Calculated properties

1. rhombohedral ordered Cd0.6Zn0.4S (space group R3m), under uniaxial strain of -1% in the [11-20] direction: PBE mh* (harmonic average over directions) 0.382 m₀, energy relative to the unstrained structure 0.522 meV atom⁻¹, uniaxial normal stress (compression negative) -0.591 GPa
2. W2MoS6, two-dimensional structure, +0.5% in-plane biaxial strain: PBEsol (remark: doubtful) mh* (harmonic average over directions) 0.452 m₀